gaseous Ir(hfac)3, from the crystal with space group P21/c, 4 formula units per primitive cell, hypothetical packing copied from the Cr analogue | r2SCAN on an unrelaxed geometry taken from a crystal | energy of the S = 1 state relative to the S = 0 state: 203 kJ/mol
gaseous Zr(C17H29)(C7H7) (C17H29 has SMILES CC(C)c1c[c-](C(C)C)c(C(C)C)c1C(C)C, C7H7 has SMILES C1=CC=C[CH-]C=C1), from the crystal with space group P21/c, 4 formula units per primitive cell | r2SCAN on an unrelaxed geometry taken from a crystal | energy of the S = 1 state relative to the S = 0 state: 180 kJ/mol